At the r2SCAN+rVV10 level, the reaction MoO2Cl2 → MoO2Cl* + Cl* at a full inhibitor layer of acetic acid (bound by AcOH → C2H3O2* + ½ H2; 7.6 per nm²), less one molecule per cell, on bare (0001) face of ruthenium (1.57 nm² supercell) (remark: not checked against measurements) shows a reaction energy (from the separated reactants to the adsorbed products) of -0.90 eV.

At the RPBE//r2SCAN+rVV10 level, the etch step *MoOF3 + *F → MoOF4(g) (the Mo is an adatom, and takes F from the terrace) on Mo(110) with 3.6×10¹⁴ cm⁻² F adsorbed on the terrace (1.12 nm² surface cell) (remark: not checked against measurements) shows a reaction energy (to the adsorbed product in its lowest form found) of 0.41 eV.